Calculated properties

KBe5Al4B11O28 (P2) by r2SCAN meta-GGA => bulk elastic modulus 203 GPa
rhombohedral Al2SnAs2 (R3m) by r²SCAN+rVV10 => V/N 25.0 Å^3/atom
monoclinic Cu2Mg3O5 (C2/m) by r²SCAN+U => G 91 GPa, E 228 GPa
trigonal Li2Mn3SiO6 (P31m) by r²SCAN+U => V/N 11.8 Å^3/atom
kotulskite (PdTe) (P63/mmc) by r2SCAN meta-GGA => formation energy per atom -0.35 eV per atom [measured: formation enthalpy = -37.7 kJ/mol (kotulskite, 298.15 K)]
orthorhombic TiGe2O6 (Pnnm) by r²SCAN+U => G 138 GPa, E 349 GPa
monoclinic NiHf2O6 (P2/c) by r²SCAN+U => formation energy per atom -2.72 eV per atom
orthorhombic Ni3Cu3Te (Amm2) by r2SCAN meta-GGA => D_calc 8.89 g/cm³, ΔE vs. competing phases 52 meV per atom, cohesive energy of the solid 3.99 eV per atom, DOS(EF) 0.69 per eV per atom
triclinic GaMoTe2 (P1) by r²SCAN+rVV10 => D_calc 5.76 g/cm³, ΔE vs. competing phases 49 meV per atom, cohesive energy of the solid 3.80 eV per atom, DOS(EF) 0.24 per eV per atom
rhombohedral In2N (R3m) by r2SCAN meta-GGA => V/N 19.4 Å^3/atom
tetragonal LiAg2AsO4 (P-42c) by r2SCAN meta-GGA => D_calc 5.65 g/cm³, ΔE vs. competing phases 54 meV per atom, cohesive energy of the solid 3.81 eV per atom
tetragonal AgBSe2 (I-42d) by AFQMC on cohesion (against r²SCAN) => AFQMC correction to the cohesive energy 0.03 eV per atom
CsRb2NaRu2O8 (P-3m1) by r2SCAN meta-GGA => formation energy per atom -1.49 eV per atom
Sr2Y2CP2 (I4/mmm) by r2SCAN meta-GGA => formation energy per atom -1.08 eV per atom
Mg10Ga2TiV2O20 (P1), no spin by r2SCAN meta-GGA => D_calc 3.79 g/cm³, cohesive energy of the solid 5.42 eV per atom
La2HfO4 (Fd-3m) by r2SCAN meta-GGA => formation energy per atom -3.23 eV per atom